Within r2SCAN meta-GGA, a neutral indium vacancy in Al3InN4 [P3m1] (relative to the pure elements, supercell of 32 atoms) (remark: doubtful) is found to have an E_f of 5.44 eV.

A neutral Se vacancy (next to 3 Ga) in YGaSe3 [P3m1] (35-atom cell, from the pure elements) was studied in MS2 (remark: doubtful: it includes the strain energy of another functional's geometry), where its E_f equals 3.02 eV.

Within r2SCAN meta-GGA, neutral antisite indium on the yttrium sublattice in In3YN4 [Pm-3m] (relative to the pure elements, supercell of 32 atoms) is found to have an E_f of 3.64 eV.

Neutral interstitial niobium in NbSi2C3 [P3m1] (relative to the pure elements, supercell of 24 atoms) was studied in SCAN (remark: doubtful: it includes the strain energy of another functional's geometry), where its E_f equals 4.65 eV.

A neutral gallium vacancy in GaAlAsBi [R3m] (relative to the pure elements, supercell of 28 atoms) was studied in PBE+D3 (remark: doubtful: it includes the strain energy of another functional's geometry), where its E_f equals 1.22 eV.

A neutral oxygen vacancy (next to 1 Ti) in TiZrBa2O6 [P4mm] (relative to the pure elements, supercell of 30 atoms) was studied in DFT (PBEsol), where its E_f equals 5.59 eV.

A neutral scandium vacancy (site 1 of 2) in In2Sc3N5 [R-3m] (relative to the pure elements, supercell of 30 atoms) was studied in PET-OMat-S (machine-learned potential), where its E_f equals 8.72 eV.

Within SevenNet-0+D3(BJ) (machine-learned potential), a neutral Te-on-Sb antisite (site 2 of 3) in BiSb3SeTe5 [Cm] (30-atom cell, from the pure elements) is found to have an E_f of 0.48 eV.

Within MACE-MPA-0 (machine-learned potential), a neutral Ge-on-Si antisite (site 5 of 12) in SnGe3Si12 [P1] (32-atom cell, from the pure elements) is found to have an E_f of 0.01 eV.

Within DFT-LDA, a neutral selenium vacancy (site 5 of 7) in Mo4Se7Te [P3m1] (relative to the pure elements, supercell of 36 atoms) (remark: doubtful: it includes the strain energy of another functional's geometry) is found to have an E_f of 3.09 eV.

Within r2SCAN meta-GGA, a neutral nitrogen vacancy (next to 6 Sc) in InSc2N3 [P-3m1] (+3% biaxial strain in the (0001) plane (cubic {111}), 24-atom supercell, referenced to the pure elements) is found to have an E_f of 4.68 eV.

Within DFT (PBE), a neutral selenium vacancy (site 2 of 3) in a sheet of Sb4SSe5 (relative to the pure elements, supercell of 20 atoms) (remark: doubtful: it includes the strain energy of another functional's geometry) is found to have an E_f of 1.28 eV.

Within DFT (PBE), neutral antisite selenium on the tellurium sublattice in Ag4SeTe [Pc] (relative to the pure elements, supercell of 24 atoms) (remark: doubtful: it includes the strain energy of another functional's geometry) is found to have an E_f of -0.17 eV.

Within r2SCAN meta-GGA, a neutral tin vacancy in SnGe2N4 [P2_1/m] (relative to the pure elements, supercell of 28 atoms) is found to have an E_f of 7.73 eV.

A neutral cesium vacancy in Cs2ClI [R-3m] (relative to the pure elements, supercell of 28 atoms) was studied in DFT-LDA, where its E_f equals 4.63 eV.

Within r2SCAN meta-GGA, a neutral tin vacancy (site 2 of 4) in tin carbide (SnC) [R3m] (32-atom supercell, C-rich conditions) is found to have an E_f of 3.71 eV.

Within DFT (PBE), a neutral oxygen interstitial in KNaCl2 [R-3m] (relative to the pure elements, supercell of 28 atoms) is found to have an E_f of 1.20 eV.

A neutral Ge vacancy (8-fold site) in MoGe2 [Pnma] (24-atom cell, Mo-rich) was studied in MACE-MPA-0 (machine-learned potential), where its E_f equals 1.17 eV.

Within DFT (PBE), a neutral Sn vacancy in Li4Cd2PbSn [R-3m] (32-atom cell, from the pure elements) (remark: doubtful) is found to have an E_f of 1.15 eV.

A neutral aluminum vacancy in Ag3Al [Pm-3m] (32-atom supercell, Al-rich conditions) was studied in PBE+D3(BJ) (remark: doubtful: it includes the strain energy of another functional's geometry), where its E_f equals 1.08 eV.

A neutral aluminum vacancy in Al3GaMg2O8 [R-3m] (relative to the pure elements, supercell of 28 atoms) was studied in DFT (PBE) (remark: doubtful: it includes the strain energy of another functional's geometry), where its E_f equals 11.63 eV.

Within MACE-MPA-0 (machine-learned potential), a neutral arsenic vacancy (site 1 of 2) in Al4PAs2Sb [P3m1] (relative to the pure elements, supercell of 32 atoms) is found to have an E_f of 3.14 eV.

Neutral antisite silicon on the nitrogen sublattice in willemite-II silicon nitride (28-atom supercell, Si-rich conditions) was studied in DFT (PBEsol), where its E_f equals 5.71 eV.

A neutral copper interstitial in Al2GaPAs2 [P3m1] (relative to the pure elements, supercell of 24 atoms) was studied in MACE-MPA-0 (machine-learned potential), where its E_f equals 1.22 eV.

A neutral Ti vacancy in alpha-Ti [P63/mmc] (under +2.4% of biaxial strain in the (0001) plane, 36-atom cell, from the pure elements) was studied in spline MEAM (force field), where its E_f equals 2.30 eV. Measurements on Ti (P63/mmc) find a vacancy formation energy of 1.27 eV.

Neutral interstitial calcium in CaLiSb [P4/nmm] (+1% biaxial strain in the (001) plane of the ordered structure, 24-atom supercell, referenced to the pure elements) was studied in DFT (PBE) (remark: doubtful: it includes the strain energy of another functional's geometry), where its E_f equals 3.11 eV.

A neutral cesium vacancy in CsTeSeO6 [Imma] (relative to the pure elements, supercell of 36 atoms) was studied in PET-OMat-S (machine-learned potential), where its E_f equals 4.38 eV.

Within DFT (PBEsol), a neutral hydrogen interstitial in NiFeF4 [Cmmm] (relative to the pure elements, supercell of 24 atoms) (remark: doubtful: it includes the strain energy of another functional's geometry) is found to have an E_f of 1.28 eV.

Neutral antisite antimony on the arsenic sublattice (site 4 of 4) in Al2Ga3As4Sb [R3m] (relative to the pure elements, supercell of 30 atoms) was studied in PET-OMat-S (machine-learned potential), where its E_f equals 0.75 eV.

Within DFT (PBE), a neutral indium vacancy (3-fold site) in Cu5In3O4 [P2] (relative to the pure elements, supercell of 24 atoms) is found to have an E_f of 0.39 eV.

A neutral Sr vacancy in Sr2TiNbO6 [I4/m] (30-atom cell, from the pure elements) was studied in MACE-MPA-0 (machine-learned potential), where its E_f equals 2.78 eV.

Within SevenNet-l3i5 (machine-learned potential), a neutral boron vacancy in schiavinatoite (BNbO4) (relative to the pure elements, supercell of 36 atoms) is found to have an E_f of 9.84 eV.